We ran r2SCAN+rVV10 on zinc blende AlN with Be on 12.5% of the cation sites and Si on 12.5% of the cation sites (stress-free, one quasi-random Al36Be6Si6N48 cell) and found that its effective coordination number of N is 3.9 and its mean bond length of N is 1.852 Å.
When wurtzite Al0.75Sc0.25N with Zr on 12.5% of the cation sites and compensating vacancies on 4.17% of the cation sites (stress-free, one quasi-random Al28Sc12Zr6N48 cell) is calculated with r2SCAN+rVV10, the effective coordination number of N is 3.6 and the mean bond length of N is 1.958 Å.
We ran r2SCAN+rVV10 on wurtzite GaN with 8.33% Ca and 8.33% Si on the cation sublattice (no applied stress, one SQS realization with cell contents Ga<sub>40</sub>Ca<sub>4</sub>Si<sub>4</sub>N<sub>48</sub>) and found that its effective coordination number of N is 3.7 and its mean bond length of N is 1.928 Å.
We ran r2SCAN+rVV10 on zb-Al<sub>0.75</sub>Sc<sub>0.25</sub>N:Zr with Zr on 18.8% of cation sites and compensating cation vacancies on 6.25% (no applied stress, one SQS realization with cell contents Al<sub>24</sub>Sc<sub>12</sub>Zr<sub>9</sub>N<sub>48</sub>) and found that its effective coordination number of N is 3.5 and its mean bond length of N is 1.975 Å.
We ran r2SCAN+rVV10 on wurtzite-structure Al<sub>0.75</sub>Sc<sub>0.25</sub>N with 6.25% cation-site occupancy by hafnium and 2.08% charge-compensating metal-site vacancies ((0001) film, +2% biaxial strain, one Al<sub>32</sub>Sc<sub>12</sub>Hf<sub>3</sub>N<sub>48</sub> SQS) and found that its effective coordination number of N is 3.7 and its mean bond length of N is 1.959 Å.
When sphalerite-type Al<sub>0.75</sub>Sc<sub>0.25</sub>N with 4.17% Mg occupancy of the cation sites and 4.17% O occupancy of the anion sites (no applied stress, one SQS realization with cell contents Al<sub>34</sub>Sc<sub>12</sub>Mg<sub>2</sub>N<sub>46</sub>O<sub>2</sub>) is calculated with r2SCAN+rVV10, the effective coordination number of N is 3.9, the mean bond length of N is 1.935 Å, the effective coordination number of O is 3.7 and the mean bond length of O is 1.984 Å.
We ran r2SCAN+rVV10 on wurtzite Al<sub>0.83</sub>Sc<sub>0.17</sub>N with 4.17% Y on the cation sublattice (no applied stress, one SQS realization with cell contents Al<sub>38</sub>Sc<sub>8</sub>Y<sub>2</sub>N<sub>48</sub>) and found that its effective coordination number of N is 3.8 and its mean bond length of N is 1.924 Å.
When wurtzite AlN with Mg and Zr substituting for 12.5% and 12.5% of all cations, respectively, and successively filling neighboring (0001) planes (Al<sub>36</sub>Mg<sub>6</sub>Zr<sub>6</sub>N<sub>48</sub> supercell, zero stress) is calculated with r2SCAN+rVV10, the effective coordination number of N is 3.9 and the mean bond length of N is 1.934 Å.